Calculated properties

[r2SCAN+U] Cu8Cr4Ge3O16 (space group P2/m): largest atomic magnetic moment = 2.41 μ_B, spontaneous magnetization = 0.00 T, magnetic energy difference ΔE = E_other − EFM (lowest-energy other order) = -24 meV per magnetic atom
[an optimally tuned hybrid (PBE-based)] α-cristobalite SiO2 (space group P41212): calculated direct–fundamental bandgap difference (optimally tuned hybrid functional) = 0.00 eV, optimally tuned αSR = 40.1 %, Wannier spread Ω of the orbital used for tuning = 1.17 Å²
[DFT-HSE06] BaCd2(AsO4)2 (space group R-3): calculated minimum direct energy gap = 3.80 eV
[r2SCAN+DMFT at 600 K with a fixed double counting, paramagnetic] MnFe3B4 (manganese iron boride) (space group Pm), double counting: fixed, bands: r2scan, kelvin: 600: DMFT bandgap Eg in the PM phase = 0.0 eV, max. local √⟨m_z²⟩ (DMFT) = 2.18 μ_B